Calculated properties

tetragonal FeZr₂Ge₂ in P4/mbm; DFT-r2SCAN; lightness in the CIE L*a*b* color space: 73; CIELAB a*: 1; CIE 1976 b* coordinate: 4; C*ab: 4
rhombohedral Mo₄Ti in R3̄m; DFT-r2SCAN; lightness in the CIE L*a*b* color space: 82; CIELAB a*: -1; CIE 1976 b* coordinate: 1; C*ab: 1
monoclinic Al₂Au₂Cu₅ in C2/m; DFT-r2SCAN; lightness in the CIE L*a*b* color space: 87; CIELAB a*: -4; CIE 1976 b* coordinate: 16; C*ab: 16
tetragonal In₅IrZr in P4/mmm; DFT-r2SCAN; lightness in the CIE L*a*b* color space: 77; CIELAB a*: 1; CIE 1976 b* coordinate: 3; C*ab: 3
PdPt2B in Pnma; DFT-r2SCAN; lightness in the CIE L*a*b* color space: 79; CIELAB a*: 1; CIE 1976 b* coordinate: 4; C*ab: 4
cubic Al₃IrBa in Pm3̄m; DFT-r2SCAN; lightness in the CIE L*a*b* color space: 72; CIELAB a*: 0.00; CIE 1976 b* coordinate: -6; C*ab: 6
trigonal Hf₃Sc₂N₄ in P3̄m1; DFT-r2SCAN; lightness in the CIE L*a*b* color space: 68; CIELAB a*: 0.00; CIE 1976 b* coordinate: 15; C*ab: 15
tetragonal Zn₄MnHf₅ in P4/mmm; DFT-r2SCAN; lightness in the CIE L*a*b* color space: 79; CIELAB a*: -1; CIE 1976 b* coordinate: 3; C*ab: 3
orthorhombic PdLi₂Cl₅ in Cmcm; r2SCAN+rVV10; lightness in the CIE L*a*b* color space: 62; CIELAB a*: 7; CIE 1976 b* coordinate: 13; C*ab: 15
orthorhombic Ru₂LaCP in Cmcm; DFT-r2SCAN; lightness in the CIE L*a*b* color space: 75; CIELAB a*: -1; CIE 1976 b* coordinate: -1; C*ab: 1
L21 InZrAu₂; DFT-r2SCAN; lightness in the CIE L*a*b* color space: 81; CIELAB a*: 1; CIE 1976 b* coordinate: 3; C*ab: 3
orthorhombic Ni₂MgH₃ in Cmce; DFT-r2SCAN; lightness in the CIE L*a*b* color space: 59; CIELAB a*: 0.00; CIE 1976 b* coordinate: -10; C*ab: 10
Sr3Zn2Ga4 in P-6m2; DFT-r2SCAN; lightness in the CIE L*a*b* color space: 77; CIELAB a*: -4; CIE 1976 b* coordinate: 16; C*ab: 17
monoclinic Sn₂Ga₂In₇ in C2/m; DFT-r2SCAN; lightness in the CIE L*a*b* color space: 95; CIELAB a*: 0.00; CIE 1976 b* coordinate: 0.00; C*ab: 0.00
tetragonal Ga₂CoV in P4/mmm; DFT-r2SCAN; lightness in the CIE L*a*b* color space: 76; CIELAB a*: 1; CIE 1976 b* coordinate: 8; C*ab: 8
Ca2CuAuAs2 in P-6m2; DFT-r2SCAN; lightness in the CIE L*a*b* color space: 75; CIELAB a*: -1; CIE 1976 b* coordinate: 2; C*ab: 2